Calculated properties

(101) Ru5 Si4 Ti1 surface (P4/mmm, tetragonal), 5.8 Å thick
functional: HISS
remark: doubtful: it includes the strain energy of another functional's geometry
surface energy: 2.99 J/m²

(10$\bar{1}$1) Ni8 Ta5 surface (R$\bar{3}$m, rhombohedral), 12.2 Å thick
functional: HSE06 hybrid DFT
remark: doubtful: it includes the strain energy of another functional's geometry
surface energy: 2.61 J/m²

Ti3CuZn2 (P4/mmm), neutral H interstitial, 24-atom cell
functional: HISS
density of states within about 0.4 eV of the Fermi level: 0.663 states/eV per atom

Hf1 S4 Ti1 (C2/m, monoclinic), atomically thin sheet, 3L
functional: HSE06+D3
computed smallest direct gap: 1.188 eV

Cd1 Hg2 S3 (Cc, monoclinic), Se-for-S substitution (site 3 of 3), 1 in every 18 substituted
functional: DFT (PBEsol)
substitution energy: 0.06 eV

hafnium triselenide (HfSe$_3$) (P2$_1$/m, monoclinic), atomically thin sheet, 3L
functional: r2SCAN+D3(BJ)
ionization potential: 5.56 eV

(110) Co1 In2 Sc3 surface (P4/mmm, tetragonal), 9.0 Å thick
functional: r2SCAN+rVV10
work function: 3.95 eV

cobalt aluminide (CoAl) (P3m1, trigonal)
functional: HSE03
density of states within about 0.2 eV of the Fermi level: 0.280 states/eV per atom
spin polarisation near the Fermi level: 7.33 %
largest spin moment on one atom: 1.920 μB